DFT results

HISS predicts that Cu on Si's site in Si2N2O [Cmc21] (net spin 1 μB at charge -2 and 0 μB at charge -3) (remark: such barriers missed their lab check, and real ones can be far lower) has a classical capture barrier from the configuration-coordinate curves (electron capture at charge -2) of 0.08 eV and a Marcus capture barrier (electron capture at charge -2) of 0.05 eV.